Calculations on Al at the Pt position (Al$_{Pt}$) in V-Pt compound VPt$_{3}$ (space group Pm$\bar{3}$m) (substituted fraction x = 1/24) with r²SCAN+D3(BJ)-ATM (remark: doubtful: it includes the strain energy of another functional's geometry) yield a ΔE$_{sub}$ of -1.29 eV.
With r²SCAN+SOC, we obtain for Y$_{4}$Po$_{3}$Te (space group Pm$\bar{3}$m) a heat of formation of -1.13 eV per atom.
With HSE06 hybrid DFT, we obtain for the (11$\bar{2}$0) surface plane of potassium tantalum oxide (KTaO$_{3}$) (space group R$\bar{3}$) (slab thickness = 10.9 Å) an ionization potential of 7.42 eV.
Calculations on the Sr-Ca-Ir-Pd compound Sr$_{2}$Ca$_{3}$IrPd (space group P$\bar{1}$) with DFT (PBEsol) yield a heat of formation of -0.32 eV per atom.
With N12, we obtain for Co substituting for Mg in antifluorite Mg2Ge (space group Fm-3m) (1 in 32) (remark: doubtful: the moment doesn't fit the electron count, so bands are partly filled on this k-mesh) a total magnetization of the cell of 1.889 μ_B and a largest local magnetic moment (spin contribution) of 1.657 μ_B.
Calculations on Mo8Cr (space group I4/mmm) with HSE06 hybrid DFT yield a DOS near E$_{F}$ (about ±0.2 eV) of 0.440 states/eV per atom.
Calculations on cesium potassium chromium telluride (CsK$_{2}$Cr$_{3}$Te$_{6}$) (space group C2/m) with r2SCAN meta-GGA (remark: doubtful) yield a CBM effective mass of 0.32 m₀.
Calculations on a neutral F vacancy in LiRaFeF6 (space group P312) (27-atom cell) with DFT (PBEsol) yield a total magnetization of the cell of 14 μ_B and a largest local magnetic moment (spin contribution) of 3.930 μ_B.